Crystal	Symmetry	Case	Functional	Remark	Result
FrAgF₅	C2/m	-	HISS	-	average DOS within approximately ±0.2 eV of the Fermi level 0.058 states/eV per atom
Zn4Al	Cmmm	on the lattice of Au4Al	r2SCAN	-	average DOS within approximately ±0.2 eV of the Fermi level 0.294 states/eV per atom; direction-averaged ω_p 8.071 eV; ρ × λ (directional average) 9.543 10⁻¹⁶ Ω m²
WFe₃	Pm3̄m	-	HSE06	doubtful: the cell isn't fully relaxed	average DOS within approximately ±0.2 eV of the Fermi level 0.677 states/eV per atom; spin polarization near the Fermi level 24.73 %; largest atomic spin magnetic moment 3.138 μB
Pt2Mo-type MoNi₂	-	-	PBEsol	-	average DOS within approximately ±0.2 eV of the Fermi level 0.711 states/eV per atom; mean Fermi speed 3.830 10⁵ m/s
Hf₂Si	I4/mcm	+2% uniaxial strain along [110]	M06-SX	-	average DOS within approximately ±0.2 eV of the Fermi level 0.155 states/eV per atom; strain energy 5.593 meV per atom; σ (uniaxial, tension positive) 5.053 GPa
Ga2BN2Sb	Cm	-	HSE06	-	average DOS within approximately ±0.2 eV of the Fermi level 0.156 states/eV per atom
Ta	Im-3m	+1% uniaxial strain along [001]	HISS+SOC	-	average DOS within approximately ±0.2 eV of the Fermi level 1.019 states/eV per atom; mean Fermi speed 6.948 10⁵ m/s
C15 TiCo₂	Fd3̄m	-	MS-PBEl	-	average DOS within approximately ±0.2 eV of the Fermi level 1.354 states/eV per atom
CaGa₆	P4/mmm	on the lattice of SrGa6	BLYP	-	average DOS within approximately ±0.2 eV of the Fermi level 0.335 states/eV per atom
Nb2Ni	Fmmm	-	AM05	-	average DOS within approximately ±0.2 eV of the Fermi level 0.814 states/eV per atom; mean Fermi speed 4.539 10⁵ m/s
Mg₂ScSn	P4/mmm	-	SOGGA	-	average DOS within approximately ±0.2 eV of the Fermi level 0.371 states/eV per atom; mean Fermi speed 6.469 10⁵ m/s; Voigt–Reuss–Hill shear modulus 46.23 GPa; Hill-averaged Young's modulus 111.0 GPa; elastic stiffness c11 111.5 GPa; elastic stiffness c12 52.18 GPa
Au₂CdGeTe₄	I4̄2m	-	HSE06	-	average DOS within approximately ±0.2 eV of the Fermi level 0.017 states/eV per atom